formula  space group  method  result
Sc$_{6}$InGa$_{5}$  Immm  r2SCAN  average Bader volume per Sc atom 12.5 Å³; average Bader volume per In atom 27.9 Å³; average Bader volume per Ga atom 25.7 Å³
Sr$_{4}$Ir$_{3}$C$_{5}$  C2/m  r2SCAN  average Bader volume per Sr atom 18.9 Å³; average Bader volume per Ir atom 26.2 Å³; average Bader volume per C atom 15.0 Å³
TbPdGe$_{2}$  Immm  r2SCAN  average Bader volume per Tb atom 17.5 Å³; average Bader volume per Pd atom 19.9 Å³; average Bader volume per Ge atom 19.9 Å³
SrPdIn4  Cmcm  r2SCAN  average Bader volume per Sr atom 19.9 Å³; average Bader volume per Pd atom 22.9 Å³; average Bader volume per In atom 26.3 Å³
Pd$_{3}$CuZn$_{2}$  Cmmm  r2SCAN  average Bader volume per Pd atom 16.3 Å³; average Bader volume per Cu atom 11.2 Å³; average Bader volume per Zn atom 10.9 Å³
C$_{10}$H$_{8}$I$_{2}$N$_{2}$Zn  C2/c  r2SCAN+rVV10  average Bader volume per N atom 13.7 Å³; average Bader volume per H atom 6.6 Å³; average Bader volume per Zn atom 14.3 Å³; average Bader volume per C atom 10.7 Å³; average Bader volume per I atom 55.3 Å³
CsK$_{2}$Mg$_{2}$F$_{7}$  I4/mmm  r2SCAN  average Bader volume per Cs atom 26.3 Å³; average Bader volume per K atom 19.1 Å³; average Bader volume per Mg atom 4.7 Å³; average Bader volume per F atom 14.8 Å³
Ca$_{2}$Au$_{5}$Si$_{3}$  Cmc2$_{1}$  r2SCAN  average Bader volume per Ca atom 12.9 Å³; average Bader volume per Au atom 23.8 Å³; average Bader volume per Si atom 15.5 Å³
Sc$_{2}$Co  I4/mmm  r2SCAN  average Bader volume per Sc atom 14.6 Å³; average Bader volume per Co atom 28.3 Å³
CeCu4Al8  I4/mmm  r2SCAN  average Bader volume per Ce atom 20.5 Å³; average Bader volume per Cu atom 17.9 Å³; average Bader volume per Al atom 13.3 Å³
C$_{10}$H$_{6}$N$_{2}$O$_{6}$Re$_{2}$  P2$_{1}$/m  r2SCAN+rVV10  average Bader volume per Re atom 15.5 Å³; average Bader volume per C atom 10.9 Å³; average Bader volume per O atom 18.8 Å³; average Bader volume per N atom 11.7 Å³; average Bader volume per H atom 6.9 Å³
Rb3OsO5  Cmcm  r2SCAN  average Bader volume per Rb atom 25.5 Å³; average Bader volume per Os atom 11.3 Å³; average Bader volume per O atom 16.6 Å³
YMgPt$_{2}$P$_{2}$  P6$_{3}$/mmc  r2SCAN  average Bader volume per Y atom 14.3 Å³; average Bader volume per Mg atom 5.7 Å³; average Bader volume per Pt atom 23.7 Å³; average Bader volume per P atom 19.0 Å³
GdCoAl5  P4/mmm  r2SCAN  average Bader volume per Gd atom 17.5 Å³; average Bader volume per Co atom 30.5 Å³; average Bader volume per Al atom 14.4 Å³
C4H13NO6P2Zn  P-1  r2SCAN+rVV10  average Bader volume per N atom 15.9 Å³; average Bader volume per H atom 4.9 Å³; average Bader volume per Zn atom 10.3 Å³; average Bader volume per C atom 9.4 Å³; average Bader volume per P atom 3.4 Å³; average Bader volume per O atom 16.8 Å³
Mn$_{3}$In$_{2}$Cl$_{8}$  C2/m  r2SCAN+U+rVV10  average Bader volume per Mn atom 11.3 Å³; average Bader volume per In atom 32.8 Å³; average Bader volume per Cl atom 30.4 Å³
CsBaPO$_{4}$  P2$_{1}$/m  r2SCAN  average Bader volume per Cs atom 37.1 Å³; average Bader volume per Ba atom 24.9 Å³; average Bader volume per P atom 2.9 Å³; average Bader volume per O atom 17.9 Å³
C$_{9}$H$_{13}$ClO$_{4}$  P2$_{1}$  r2SCAN+rVV10  average Bader volume per C atom 8.1 Å³; average Bader volume per H atom 5.7 Å³; average Bader volume per O atom 16.1 Å³; average Bader volume per Cl atom 31.6 Å³
La$_{2}$PdSi  Amm2  r2SCAN  average Bader volume per La atom 24.6 Å³; average Bader volume per Pd atom 28.1 Å³; average Bader volume per Si atom 28.0 Å³
Pd$_{3}$Sn$_{2}$Ge  P2$_{1}$/m  r2SCAN  average Bader volume per Pd atom 18.6 Å³; average Bader volume per Sn atom 19.5 Å³; average Bader volume per Ge atom 15.6 Å³
Zr$_{2}$TiO$_{6}$  P4$_{2}$/mnm  r2SCAN  average Bader volume per Zr atom 10.1 Å³; average Bader volume per Ti atom 6.9 Å³; average Bader volume per O atom 13.5 Å³
Sr$_{6}$InSi$_{2}$  Immm  r2SCAN  average Bader volume per Sr atom 26.0 Å³; average Bader volume per In atom 68.7 Å³; average Bader volume per Si atom 45.0 Å³
Cs$_{2}$Na$_{2}$ZrTe$_{4}$  C222  r2SCAN+rVV10  average Bader volume per Cs atom 44.5 Å³; average Bader volume per Na atom 10.5 Å³; average Bader volume per Zr atom 18.0 Å³; average Bader volume per Te atom 62.1 Å³
RbAgCdSe$_{2}$  Cmme  r2SCAN+rVV10  average Bader volume per Rb atom 29.2 Å³; average Bader volume per Ag atom 24.5 Å³; average Bader volume per Cd atom 19.7 Å³; average Bader volume per Se atom 34.7 Å³